Calculated properties

Mn5ZnGa4 (P4/mmm), (101) surface, 7.9 Å film | PBEsol | density of states within about 0.2 eV of the Fermi energy 0.565 states/eV per atom | spin polarization around the Fermi energy -10.74 % | largest single-site spin moment (m_max) 3.436 μ_B
Mn7P4 (P-6m2) | r²SCAN | unit-cell parameter a 6.963 Å | unit-cell parameter c 3.300 Å | theoretical density 6.092 g cm⁻³ | average nearest-neighbor distance ⟨d_NN⟩ 2.351 Å | average distance between P and its 8 nearest neighbours 2.421 Å
rhombohedral Y2Pd6B (R-3m) | PET-MAD-S 1.6 (machine-learned potential) (remark: doubtful) | bulk modulus B_0 125 GPa
ThCr2Si2-type SmCo2Si2 | HSE06 | magnetization M 1.16 μB/atom
Nb5IrRh4 (P4/mmm), (101) surface, 11.2 Å film | HISS (remark: doubtful: it includes the strain energy of another functional's geometry) | E_surf 2.71 J/m²
Sc6Au5Ag, (010) film, about 7 Å thick ({110} on the underlying cubic axes), with Li for the outermost Au | OFR2 | density of states within about 0.2 eV of the Fermi energy 1.432 states/eV per atom
monoclinic BaTiV2O8 (C2/m), neutral barium-site vacancy (v_Ba), 48-atom host supercell | BEEF-vdW | calculated max. energy gap near E_F 2.324 eV | calculated E_LUMO − E_HOMO 0.000 eV
(010)-oriented orthorhombic W2Si surface (Fddd), 6.3 Å slab | N12 | electron work function 4.06 eV
orthorhombic AsS (P212121), oxygen at the sulfur position (O_S) (site 1 of 2), 1 of 16 replaced | r2SCAN+D3(BJ) | ΔE_sub -1.24 eV
triclinic Co2Pt3Ni (P1) | HSE06 | calculated energy band gap 0.00 eV
triclinic KAgCdSe2 (P-1), copper at the silver position (Cu_Ag) (site 2 of 2), 1 of 6 replaced | PBEsol | ΔE_sub -0.03 eV
(001)-oriented orthorhombic SrAg2AlSe4 surface (I222), 3.9 Å slab | r²SCAN | E_surf 0.44 J/m²
spinel MgV2O4 (Fd-3m), Ru substituting for Mg, 1 in 4 | r²SCAN (remark: not the ground state; doubtful: the cells may differ in a second way, such as a distortion that only some of them made, so their differences needn't come from the stated change) | density of states within about 0.4 eV of the Fermi energy 0.502 states/eV per atom
tetragonal KLaFe2O6 (P4/mmm), zinc at the iron position (Zn_Fe), 1 of 8 replaced | r²SCAN | ΔE_sub 1.25 eV
PbVO3Cl (Pnma), (001) surface, 10.7 Å film | TM (remark: doubtful: it includes the strain energy of another functional's geometry) | E_surf 0.31 J/m²
Ba2CaBiO6 (R-3) | PBEsol | atomic volume 15.9 A^3/atom